Compound; Case; Functional; Result
polar orthorhombic (Pca21) Hf0.5Zr0.5O2 with Al on 9.38% of the cation sites and V on 9.38% of the cation sites; stress-free, one quasi-random Hf13Zr13Al3V3O64 cell; r2SCAN+rVV10; "average transverse effective charge Z*T of Al 3.38 e; average transverse effective charge Z*T of Hf 5.32 e; average transverse effective charge Z*T of Zr 5.36 e; average transverse effective charge Z*T of V 5.50 e; average transverse effective charge Z*T of O -2.58 e"
wurtzite AlN with 2.08% of the anions replaced by As; σ = 0, Al₄₈N₄₇As supercell; r2SCAN+rVV10; "mean Born effective charge of Al, ⊥ c 2.54 e; average Born effective charge of Al, ∥ c 2.70 e; mean Born effective charge of N, ⊥ c -2.56 e; average Born effective charge of N, ∥ c -2.72 e; mean Born effective charge of As, ⊥ c -1.50 e; average Born effective charge of As, ∥ c -1.84 e"